According to r2SCAN meta-GGA, H-decorated O vacancy near the interface of amorphous HfO₂ on amorphous SiO₂ (in the amorphous SiO₂, 0.8 Å away from interface 1) (remark: one site in one model; a metastable level in HSE06; includes a wider rearrangement of the stack; the same calculation in HSE06 missed its lab check) has a transition level above valence band of amorphous HfO2 (0/-1) of 1.99 eV.
According to TASK, an O vacancy near the interface of amorphous HfO2 on amorphous Al2O3 (0.1 Å into the amorphous Al2O3 from interface 1, at a site bonded to 1 Al + 2 Hf) (remark: one site in one model; a metastable level in HSE06; a nearby site is lower; a lower state of another sort isn't counted; the same calculation in HSE06 missed its lab check) has a transition level above valence band of amorphous HfO2 (+1/0) of 3.34 eV.